Calculated properties

Formula & Symmetry & Method & Result \\
\hline
Zr2Ni9Al & P4/mmm & r2SCAN meta-GGA & Zr-4d N(EF) per eV per Zr atom 0.10; Ni-3d N(EF) per eV per Ni atom 0.43; Al-3p N(EF) per eV per Al atom 0.063 \\
monoclinic NiIrCu2 & C2/m & r2SCAN meta-GGA & Ni-3d N(EF) per eV per Ni atom 1.05; Ir-5d N(EF) per eV per Ir atom 1.27; Cu-3d N(EF) per eV per Cu atom 0.23 \\
rhombohedral PtSc6O12 & R-3 & r2SCAN meta-GGA & Pt-5d N(EF) per eV per Pt atom 1.01; Sc-3d N(EF) per eV per Sc atom 0.024; O-2p N(EF) per eV per O atom 0.18 \\
BaAu2Al & Pnma & r2SCAN meta-GGA & Ba-5d N(EF) per eV per Ba atom 0.55; Au-5d N(EF) per eV per Au atom 0.063; Al-3p N(EF) per eV per Al atom 0.54 \\